Calculations on an O atom (bonded to 2 In and 2 Ga; 3.27 Å from the defect) at an O vacancy (charge 0; the missing O was bonded to 1 In, 1 Ga and 2 Zn; nearest metals Ga at 1.5 Å, Zn at 1.7 Å, In at 2.3 Å, Zn at 2.6 Å and Zn at 3.3 Å) in amorphous InGaZnO4 with r²SCAN (remark: not checked against measurements; a learned potential made the glass; with the core hole its sign may differ) yield an initial-state O 1s core-level binding energy shift relative to the O average in the defect-free film of 0.02 eV and an O 1s binding energy shift in the initial-state approximation, relative to the same atom without the defect of 0.12 eV.